| compound | system | theory | remark | result |
|---|---|---|---|---|
| amorphous La2Si2O7 | reaction La-O + NH3 → La-NH2 + H-O of one molecule with one La-O bond, at one 2.68 Å bond picked as typical, with the attacked La bonded to 7 O, and the leaving O to 1 Si and 3 La at angles of 88°, 102° and 105° to the bond, before the molecule comes | r²SCAN+rVV10 | a learned potential made the glass | atoms-in-molecules (AIM) charge on the La undergoing attack 2.19 e; net atomic charge of the leaving O from Bader analysis -1.54 e |
| a-LaAlO3 | reaction La-O + HCl → La-Cl + H-O of one molecule with one La-O bond, at one 2.6 Å bond picked for a low product, with the attacked La bonded to 7 O, and the leaving O to 4 La at angles of 97°, 113° and 126° to the bond, in the product | r²SCAN+rVV10 | a learned potential made the glass; other bonds change too; the molecule falls apart with no barrier | atoms-in-molecules (AIM) charge on the La undergoing attack 2.17 e; net atomic charge of the leaving O from Bader analysis -1.37 e; Bader charge on the Cl atom of the molecule -0.74 e; net atomic charge of the transferred H from Bader analysis 0.62 e |